According to PBEsol on HSE06 geometries, O on N's site next to O on N's site in h-BN [P63/mmc] (at the measured lattice, charge -1, spin 1/2, about C1 symmetry, nucleus: B with 3 N at 1.44 to 1.45 Å, 2.3 Å from the atom with the most spin) has an isotropic ¹¹B hyperfine coupling a of 6.35 MHz, an axial ¹¹B hyperfine coupling b (A∥ = a + 2b) of 1.65 MHz, a quadrupole coupling eQVzz/h of ¹¹B of 3.43 MHz and a net spin on the atom (in its Voronoi cell) of 0.025 electrons.